RbPb2F5 in I4/mmm by rev-vdW-DF2 → formation energy -2.52 eV/atom
La3CuSnS7 in P63 by LDA (remark: doubtful: it includes the strain energy of another functional's geometry) → formation energy -1.68 eV/atom
KAg3HfTe4 in P-43m by PET-MAD-S 1.6 (machine-learned potential) → formation energy -0.59 eV/atom
Ba2IrPtO6 in P-3m1 by LDA (remark: doubtful: it includes the strain energy of another functional's geometry) → formation energy -1.94 eV/atom
SrAgAs in I41md by r²SCAN → formation energy -0.86 eV/atom
Hf3TiS2Se6 in P3m1 by MACE-MPA-0+D3(BJ) (machine-learned potential) → formation energy -1.37 eV/atom
Ag2HgGeSe2Te2 in P1, P1 order with 50% unlike pairs by PET-OMat-S (machine-learned potential) → formation energy -0.11 eV/atom
Ba2Pd6GeAs in R-3m by MS-B86bl (remark: doubtful: it includes the strain energy of another functional's geometry) → formation energy -0.67 eV/atom
ZnMgAsO4F in C2/c by HSE06 → formation energy -2.01 eV/atom
Bi2Ir2O7 in Fd-3m by PBEsol → formation energy -1.09 eV/atom
CsMg3CdP3 in Pmm2 by HSE06 (remark: doubtful: it includes the strain energy of another functional's geometry) → formation energy -0.62 eV/atom
Sc2MnCuGa4 in Amm2 by SevenNet-l3i5 (machine-learned potential) → formation energy -0.46 eV/atom